1. formation of cyclo[C(CC)CHCHCCHCH]* and CO* from cyclo[C(CC)CHCHC(CO)CHCH]* on the Ru(10-11) facet: harmonic transition-state theory on rev-vdW-DF2 (remark: this method missed its lab check on barriers) base-10 logarithm of the forward reaction rate constant in s⁻¹ at 200 °C 5.3, base-10 logarithm of the forward reaction rate constant in s⁻¹ at 300 °C 7.0, base-10 logarithm of the forward reaction rate constant in s⁻¹ at 400 °C 8.2, log₁₀(k_−1/s⁻¹), reverse step, per site with θ = 1 for each reacting adsorbate, T = 300 °C 4.9
2. gas-phase dissociative ionization e⁻ + AlMe2(OiPr) → AlMe(OiPr)⁺ + CH3 + 2 e⁻: B2GP-PLYP-D3(BJ)//ωB97X-D3(BJ) (remark: not checked against measurements) thermochemical threshold Eth(0 K) 9.65 eV